Simulation summary

We ran ωB97M-V//r2SCAN+rVV10 on the ligand transfer F* + HCl → Cl* + HF, which hands Cl to a top Si atom (originally bonded to 3 O and 1 F) on α-cristobalite SiO2(101) with 4.9 F atoms per nm² (periodic surface cell, 1.63 nm² in area) (remark: r2SCAN+rVV10 missed its lab check on barriers) and found that its activation barrier (from the adsorbed state) is 1.90 eV, its transition-state energy (relative to the separated reactants) is 1.70 eV, its reverse barrier (from the adsorbed products) is 1.40 eV and its overall barrier (largest rise from any state to a later one, desorption included) is 1.90 eV.

We ran ωB97M-V//ωB97X-D3(BJ) on I loss from TeHI⁺ to give TeH⁺ in the gas phase (remark: not checked against measurements) and found that its dissociation energy at 0 K is 1.99 eV.

When the reaction SiMe3(NMe2) → C5H14NSi* + H* (by C-H scission; SiMe3(NMe2) = (dimethylamino)trimethylsilane) on bare Ru(0001) slab (1.01 nm² of surface per supercell) is calculated with r2SCAN+rVV10 (remark: this method missed its lab check on barriers), the activation barrier (from the adsorbed state) is 0.30 eV and the transition-state energy (relative to the separated reactants) is -1.16 eV.

When an O vacancy with added 2 H near the interface of nitrided SiO2 on the polar faces of 4H-SiC (0.9 Å into the amorphous SiO2 from interface 1, the Si face, (0001), of 4H-SiC against nitrided SiO2) is calculated with HSE06 (remark: one site in one model; not checked against measurements), the binding energy (positive if bound) relative to 2 separate atoms of interstitial H 3.5 Å into the amorphous SiO2 (Fermi level at the VBM of 4H-SiC) is -2.46 eV, the binding energy (positive if bound) relative to 2 separate atoms of interstitial H 3.5 Å into the amorphous SiO2 (Fermi level at mid-gap of 4H-SiC) is -0.08 eV and the binding energy (positive if bound) relative to 2 separate atoms of interstitial H 3.5 Å into the amorphous SiO2 (Fermi level at the CBM of 4H-SiC) is 2.03 eV.

When a free-standing (11-20) film of 10 cation layers cut from α (corundum, R-3c) Al2O3 (indexed on a 4.8 × 4.8 × 13.0 Å cell, bare) is calculated with LDA on r2SCAN+rVV10 geometries (remark: not checked against measurements), the surface energy (mean of both faces) is 2.40 J/m², the energy relative to the bulk α (corundum, R-3c) phase is 266.3 meV per cation and the magnitude of the difference between its faces' vacuum levels is 0.00 eV.

We ran LAK on r2SCAN geometries on an O atom (bonded to 3 In and 1 Ga; 2.68 Å from the defect) at an O vacancy (charge +2; the missing O was bonded to 2 In, 1 Ga and 1 Zn; nearest metals Ga at 2.2 Å, In at 2.3 Å, In at 2.6 Å, Zn at 3.7 Å and Zn at 3.7 Å) in InGaZnO4 (amorphous, low density, 5.53 g/cm³) (remark: such values missed their lab check; a learned potential made the glass; includes a lasting rearrangement of the glass) and found that its quadrupole coupling C_Q of ¹⁷O is -2.84 MHz.

We ran scalar-relativistic MP2 on an isolated system of one neutral barium atom and one neutral tungsten atom (lowest electronic state found, unrestricted calculation) (remark: less sure, as one determinant describes the pair poorly; unlike r2SCAN's) and found that its net number of unpaired spins (2.2 Å apart) is 2, its net number of unpaired spins (2.4 Å apart) is 2 and its net number of unpaired spins (2.6 Å apart) is 6.

When gaseous IrCl (name: iridium monochloride) is calculated with ωB97X-D3(BJ), the zero-point energy is 0.025 eV and the harmonic wavenumber is 398 cm-1.

When cubic CuIr2S4 (r2SCAN-relaxed structure) is calculated with r2SCAN, the mean Fermi velocity is 2.59 ×10⁵ m/s.

When the reaction N-H* + Ru(EtCp)(NC4H4) → N-Ru(EtCp)* + pyrrole (Ru(EtCp)(NC4H4) = (ethylcyclopentadienyl)(pyrrolyl)ruthenium) on OH/NH-covered β-Si3N4(0001), with 6.0 OH nm⁻² and 6.0 NH nm⁻² (1.50 nm² supercell, gas pressure 10 Pa) is calculated with transition-state theory on optB88-vdW//r2SCAN+rVV10 (remark: r2SCAN+rVV10 missed its lab check on sticking probabilities; a higher saddle may lie on the way; other bonds change too; the saddle may be that of another motion; the slab has a lower form; with estimated vibrations), the log10 of the rate constant of the reaction from the adsorbed state in s⁻¹ (250 °C) is 0.8.

We ran HSE06 on oxygen vacancy in amorphous In–Ga–O (In:Ga = 3:1) (N = 180 atoms, sample 5) (remark: a learned potential made the glass; not checked against measurements; corrected for the glass's own relaxation) and found that its long-range migration barrier from the deepest site (charge +2) is 1.62 eV.

When a stack of α-In2Se3-type Ga2Se3 (fourfold side down), α-In2Se3-type Ga2Se3 (fourfold side up) and α-In2Se3-type Ga2Se3 (fourfold side down) (bottom to top) in AbBcA BaCcB CaAbC stacking (anion positions in capital letters, lowest atomic plane first) is calculated with optB86b-vdW (remark: not checked against measurements), the mean electrostatic potential at layer 2's atoms minus layer 1's (from the bottom) is 52.9 mV and the mean electrostatic potential at layer 3's atoms minus layer 2's (from the bottom) is -33.5 mV.

We ran rev-vdW-DF2//r2SCAN+rVV10 on the reaction H2O(g) → OH* + H* (dissociative adsorption) at the two atoms of one dimer (bare Ge and bare Ge) on unpassivated, adsorbate-free Si(001) surface, 2×1 (slab model with a 2.36 nm² lateral cell) (remark: r2SCAN+rVV10 missed its lab check on barriers; the adsorbed state is at another site) and found that its activation barrier (from the adsorbed state) is 1.07 eV.

We ran PBEsol on HSE06 geometries on interstitial O in hexagonal La2O3 (P-3m1) (charge +1, spin 1/2, about Ci symmetry, nucleus: La with 7 O at 2.29 to 2.73 Å, 2.58 Å from the atom with the most spin, mean of 2 alike) (remark: this charge is never the stable one) and found that its net spin on the atom (in its Voronoi cell) is -0.001 electrons.

When the reaction Co(EtCp)* → Co* + (EtCp)* on Al/Co-terminated CoAl(110) is calculated with r2SCAN+rVV10//rev-vdW-DF2 (remark: the same calculation in rev-vdW-DF2 missed its lab check; the energy of spin polarization is rev-vdW-DF2's; may be too high, as its change with spin is borrowed; DFT didn't follow the whole path; the slab's lower magnetic state isn't used), the activation barrier from the adsorbed reactant is 1.58 eV.

When interstitial Cu in tetragonal BaTiO3 (P4mm) is calculated with DD-RSH-CAM (remark: the perfect host is probably unstable at 0 K), the distance from the Cu atom to its nearest neighbour, O (charge +3) is 1.80 Å, the distance from the Cu atom to its nearest neighbour, O (charge +2) is 1.91 Å and the distance from the Cu atom to its nearest neighbour, O (charge +1) is 2.04 Å.

We ran ωB97M-V//r2SCAN+rVV10 on the reaction HfCp(OMe)3 → Hf(C5H5)(OMe)2* + OMe* (HfCp(OMe)3 = (cyclopentadienyl)trimethoxohafnium) on amorphous Ta2O5 with 4.7 OH/nm² (1.27 nm² of surface per supercell) (remark: r2SCAN+rVV10 missed its lab check on barriers; crowded by its periodic images; includes a rearrangement of the surface; one patch of a glass that a learned potential made; the saddle may be that of another motion; the slab has a lower form) and found that its activation barrier (from the adsorbed state) is 0.77 eV.

We ran r2SCAN on an O–N defect pair (O_i–N_Si) in Si (charge 0, C1 symmetry, local vibrational mode: the 3rd highest of 4) and found that its share of the mode's kinetic energy (on the defect's N) is 0.74, its share of the mode's kinetic energy (on a Si 1.62 Å from the defect's O) is 0.12, its share of the mode's kinetic energy (on a Si 1.81 Å from the defect's N) is 0.06, its share of the mode's kinetic energy (on a Si 1.85 Å from the defect's N) is 0.05 and its angle of the motion from a ⟨111⟩ direction (for the defect's N) is 25 degrees.

When an isolated system of one neutral silicon atom and one neutral selenium atom (lowest state found, φ defined by V(r) = (Z_1Z_2e²/4πε_0r)φ(r)) is calculated with scalar-relativistic r2SCAN (remark: not checked against measurements), the screening function (1.1 Å apart) is 0.00858, the screening function (1.2 Å apart) is 0.00597, the screening function (1.3 Å apart) is 0.00387, the screening function (1.4 Å apart) is 0.00222, the screening function (1.5 Å apart) is 0.000951 and the screening function (1.6 Å apart) is 1.29e-05.

When the Au-rich antiphase boundary on (1 1 1) with displacement vector 1/2[1 0 0] in fluorite AuAl2 is calculated with r2SCAN, the radius of the largest interstitial hole, to the nearest nucleus is 2.60 Å.

We ran rev-vdW-DF2 on the band of the umbrella of CH3 bonded to N (3 modes per cell) at the reacting site after the step N-H* + Hf(NEtMe)4 → N-Hf(NEtMe)3* + HNEtMe on AlN(10-10) with all Al on-top sites singly occupied by NH2 and all N on-top sites by H (computational cell 0.9 nm² in area) (remark: the product may have lower forms) and found that its harmonic wavenumber (intensity-weighted mean) is 1392 cm-1.

We ran r2SCAN+rVV10//rev-vdW-DF2 on the reaction Mo((CH3)3CNH2)((CH3)3CN)(NH2)* → Mo((CH3)3CN)(NH2)* + (CH3)3CNH2* on Mo/N-terminated β-Mo2N(001) (remark: this method puts whole depositions too far uphill; the program warned about an electronic state) and found that its reaction energy (each species adsorbed separately) is -0.55 eV.

When amorphous solid Pt2Si (generated by the melt-quench method, ionic motion neglected) is calculated with LDA + Kubo-Greenwood on PBEsol geometries (remark: the same calculation in r2SCAN missed its lab check on glasses; even the perfect host changes shape in PBEsol, so it may not keep this structure; a learned potential made the glass), the residual resistivity is 158 μΩ cm.

When the reaction HfCl4 → HfCl3* + Cl* at a full inhibitor layer of 3-hexyne (bound by hexyne → C6H9* + ½ H2; 3.4 per nm²), less one molecule per cell, on bare W(110) slab (1.48 nm² of surface per supercell) is calculated with rev-vdW-DF2//r2SCAN+rVV10 (remark: not checked against measurements), the reaction energy (from the separated reactants to the adsorbed products) is -1.74 eV.

When the gas-phase reaction PBr3 + NH3 → PBr2(NH2) + HBr is calculated with ωB97M(2)//PBE0-D3(BJ) (remark: not checked against measurements; the barrier from the reactants' complex may be much higher), the activation enthalpy at 298 K (one step, from separated reactants) is 26.5 kJ/mol.

We ran transition-state theory with Eckart tunneling on r2SCAN-D4//ωB97X-D3(BJ) on the gas-phase reaction Si(OCH3)3(CH2CH2CH3) + Si(CH3)(OSiH3)3 → Si(CH3)(OCH3)2(CH2CH2CH3) + Si(OCH3)(OSiH3)3 (second reactant: a molecular model of a methyl; surface modeled: a low-k organosilicate) (remark: not checked against measurements) and found that its log10 of the rate constant in cm³ molecule⁻¹ s⁻¹ (100 °C, high-pressure limit) is -48.0, its log10 of the rate constant in cm³ molecule⁻¹ s⁻¹ (200 °C, high-pressure limit) is -41.8, its log10 of the rate constant in cm³ molecule⁻¹ s⁻¹ (300 °C, high-pressure limit) is -37.7 and its log10 of the rate constant in cm³ molecule⁻¹ s⁻¹ (400 °C, high-pressure limit) is -34.8.

When an In atom (bonded to 6 O at 2.11 to 2.31 Å) in In2O3 with an amorphous structure (no defects, quench #4) is calculated with HSE06 on r2SCAN geometries (remark: such values missed their lab check, which had only other elements; a learned potential made the glass), the quadrupole coupling C_Q of ¹¹⁵In is 150 MHz.

When the growth-type intrinsic stacking fault (I1) on (0001) in ZnO (P63mc, #186) (normal strain of +3% across the plane (positive = tensile), σ⊥ held at the resulting value and its work included, one per 51 Å in a periodic cell) is calculated with r2SCAN (remark: not checked against measurements), the calculated band gap without the fault is 1.170 eV.

When the insertion reaction ZrCl4 + SiCl2 → Zr(SiCl3)Cl3 in the gas phase is calculated with CCSD(T)//ωB97X-D3(BJ) (remark: the same calculation in ωB97M-V missed its lab check on transition metals' reaction enthalpies; the bond is only partly broken in the product), the reaction enthalpy at 298 K is -41.3 kJ/mol.

We ran B2GP-PLYP-D3(BJ)//ωB97X-D3(BJ) on the gas-phase dissociative ionization e⁻ + AsCl2(OEt) → AsCl(OEt)⁺ + Cl + 2 e⁻ (remark: not checked against measurements) and found that its thermochemical threshold energy at 0 K is 10.91 eV.

When the Ni interstitial (Ni_i) in AlSb is calculated with r2SCAN+rVV10 with HSE06 band edges (remark: a lower state may be missing), the zero phonon line (hole capture at charge -2) is 1.37 eV, the relaxation energy (hole capture at charge -2) is 0.17 eV, the mean phonon energy (hole capture at charge -2) is 33 meV, the lower bound on the Huang Rhys factor (hole capture at charge -2) is 5.2, the classical barrier to nonradiative capture (hole capture at charge -2) is 2.14 eV and the emission width at 300 K (hole capture at charge -2) is 0.23 eV.

When Si on As's site in zinc-blende AlAs (F-43m) (charge -1, no free-carrier scattering, 1e20 defects/cm³) is calculated with HSE06 (partly with r2SCAN force constants) + T-matrix and Boltzmann transport (remark: the same calculation in r2SCAN missed its lab check on dopants that give free carriers; the defect's scattering is probably a little low), the reduction of the lattice thermal conductivity at 300 K is 35 % and the added thermal resistivity at 300 K is 5.4 m K/kW.